Simulation summary

[r²SCAN+rVV10 with HSE06 band edges] tetragonal AgGaS₂(101)/cubic MgAl₂O₄(100) heterostructure: barrier height for holes going from AgGaS₂ to MgAl₂O₄ = 2.69 eV, barrier height for electrons going from MgAl₂O₄ to AgGaS₂ = -2.31 eV
[r²SCAN+rVV10 with HSE06 band edges] hexagonal ZnO(112̄0)/stannite Ag₂ZnSnS₄(001) heterostructure: barrier height for holes going from ZnO to Ag₂ZnSnS₄ = -0.81 eV, barrier height for electrons going from Ag₂ZnSnS₄ to ZnO = 0.39 eV
[HSE06] tetragonal CuGaSe₂(101)/tetragonal ZnSiAs₂(101) heterostructure, fit 2 (remark: this method missed its lab check): barrier height for holes going from CuGaSe₂ to ZnSiAs₂ = -0.58 eV, barrier height for electrons going from ZnSiAs₂ to CuGaSe₂ = -0.90 eV
[r²SCAN+rVV10 with HSE06 band edges] orthorhombic GeS(100)/monoclinic Y₂Si₂O₇(010) heterostructure: barrier height for holes going from GeS to Y₂Si₂O₇ = 3.12 eV, barrier height for electrons going from Y₂Si₂O₇ to GeS = -1.81 eV
[r²SCAN+rVV10 with HSE06 band edges] trigonal CaMg₂As₂(0001)/monoclinic LuNbO₄(010) heterostructure: barrier height for holes going from CaMg₂As₂ to LuNbO₄ = 4.75 eV, barrier height for electrons going from LuNbO₄ to CaMg₂As₂ = 1.39 eV
[r²SCAN+rVV10 with HSE06 band edges] Im-3 IrAs3(110) on Pnma LaYO3(100): barrier height for holes going from IrAs₃ to LaYO₃ = 3.20 eV, barrier height for electrons going from LaYO₃ to IrAs₃ = -2.43 eV
[r²SCAN+rVV10 with HSE06 band edges] tetragonal ZnSiAs₂(101)/tetragonal ZnGeAs₂(101) heterostructure, fit 2 (remark: not checked against measurements): barrier height for holes going from ZnSiAs₂ to ZnGeAs₂ = -0.26 eV, barrier height for electrons going from ZnGeAs₂ to ZnSiAs₂ = 0.41 eV
[r²SCAN+rVV10 with HSE06 band edges] orthorhombic InS(100)/monoclinic YTaO₄(010) heterostructure: barrier height for holes going from InS to YTaO₄ = 1.86 eV, barrier height for electrons going from YTaO₄ to InS = -1.89 eV
[HSE06] cubic AlP(110)/tetragonal AlGaAs₂(100) [zincblende (110)] heterostructure, fit 3 (remark: this method missed its lab check): barrier height for holes going from AlP to AlGaAs₂ = -0.88 eV, barrier height for electrons going from AlGaAs₂ to AlP = -0.38 eV
[r²SCAN+rVV10 with HSE06 band edges] R-3c Ga2O3(01-12) on I41/a BaWO4(101): barrier height for holes going from Ga₂O₃ to BaWO₄ = 0.97 eV, barrier height for electrons going from BaWO₄ to Ga₂O₃ = -0.61 eV
[r²SCAN+rVV10 with HSE06 band edges] hexagonal InN(112̄0)/hexagonal AgCoO₂(101̄0) heterostructure: barrier height for holes going from InN to AgCoO₂ = 0.44 eV, barrier height for electrons going from AgCoO₂ to InN = -1.67 eV
[r²SCAN+rVV10 with HSE06 band edges] tetragonal InGaSb₂(100) [zincblende (110)]/chalcopyrite CuInTe₂(110) heterostructure (remark: not checked against measurements): barrier height for holes going from InGaSb₂ to CuInTe₂ = 0.46 eV, barrier height for electrons going from CuInTe₂ to InGaSb₂ = -0.26 eV